Calculated properties

Formula; Case; Method; Remark; Smallest-magnitude principal value of the ⁶⁹Ga hyperfine tensor [MHz]; Intermediate-magnitude principal value of the ⁶⁹Ga hyperfine tensor [MHz]; Principal value of A(⁶⁹Ga) with the greatest magnitude [MHz]
wurtzite GaN; point defect Li_Ga, charge -1, spin 1/2, about C3v symmetry, nucleus: Ga with 4 N at 1.94 to 1.95 Å, 4.37 Å from the atom with the most spin, mean of 6 alike; DFT-HSE06; the isotropic part lacks core polarization; -5.19; -7.42; -7.74